{"formula": "NbMnFeAl intermetallic", "sg": "F4̄3m", "case": "(110) surface plane, 10.4 Å film", "xc": "PBEsol", "γ_surf [J/m²]": 2.6}
{"formula": "VNiGa", "sg": "P-6m2", "case": "(11-20) surface, 6.1 Å film", "xc": "HSE06", "remark": "doubtful: it includes the strain energy of another functional's geometry", "γ_surf [J/m²]": 2.2}